r2SCAN+rVV10 gives P63/mmc WS2(0001) covered by P-1 Ca2V2O7(001) an ideal work of separation of 0.356 J/m², a shortest interatomic distance across the interface of 2.77 Å and an interface dipole potential step ΔV of 0.0987 eV.

r2SCAN+rVV10 predicts that Pa-3 RuTe2(111) on P63/mmc MoTe2(0001) has an ideal work of separation of 0.365 J/m², a shortest interatomic distance across the interface of 3.51 Å and an interface dipole potential step ΔV of 0.275 eV.

r2SCAN+rVV10 predicts that I-4 Cu2ZnGeTe4(100) covered by F-43m TiPtSn(100), fit 2 has an ideal work of separation of 1.43 J/m², a shortest interatomic distance across the interface of 2.54 Å and an interface dipole potential step ΔV of -0.238 eV.

r2SCAN+rVV10 gives P63/mmc Ru(10-10) covered by I4/mmm In(101), fit 3 an ideal work of separation of 3.08 J/m², a shortest interatomic distance across the interface of 2.62 Å and a contact potential difference Φ(In) − Φ(Ru) of -0.929 eV.

r2SCAN+rVV10 gives Pbcn MgTe2O5(001) covered by Immm LiC(011) an ideal work of separation of 0.271 J/m², a shortest interatomic distance across the interface of 2.11 Å and an interface dipole potential step ΔV of -0.0418 eV.

r2SCAN+rVV10 gives P63mc CdS(11-20) covered by Pm-3m TmAu(110) (remark: this method failed a lab check: work of separation) an ideal work of separation of 1.60 J/m².

r2SCAN+rVV10 gives Fm-3m CaS(100) on Fm-3m LiF(100) an ideal work of separation of 0.378 J/m², a shortest interatomic distance across the interface of 2.58 Å and an interface dipole potential step ΔV of 1.17 eV.

r2SCAN+rVV10 predicts that R-3m NiBr2(0001) covered by Fm-3m Au(111) (remark: this method failed a lab check: work of separation) has an ideal work of separation of 0.409 J/m².